Simulation summary

Cd3ZnO4 (space group Cm) by LDA → mean distance from the O site to its 4 nearest neighbours 2.118 Å